Computed values

r2SCAN+rVV10 run on Ga2V2O7 (110) (space group C2/m), t_film = 9.7 Å finished: net spin moment = 0.18 Bohr magnetons per atom
rev-vdW-DF2 run on MgLa2Sn9 (space group P4/mmm), As_Sn defect (site 3 of 4), 1 of 18 replaced finished: electronic density of states near the Fermi level (within about 0.4 eV) = 0.548 states/eV per atom
WC run on CsRbNbI6 (space group F-43m) finished: electronic density of states near the Fermi level (within about 0.4 eV) = 0.725 states/eV per atom
DFT-LDA run on Ca2Ag (space group I4/mcm), (101) surface, 12.2 Å film (remark: doubtful) finished: electronic density of states near the Fermi level (within about 0.2 eV) = 0.725 states/eV per atom